DFT results

Formula & Case & Functional & Remark & Formation energy at the electrode's Fermi level (against hcp Ti) [eV] \\
\hline
Ti vacancy in a stack of monoclinic HfO2(010) between TiN(001) electrodes with 3.7 more O per nm² & in the electrode's outer plane at interface 1, at a site bonded to 5 N + 1 O, 9.4×10¹³ per cm² & DFT-PBEsol & one site in one model; not checked against measurements & 5.01 \\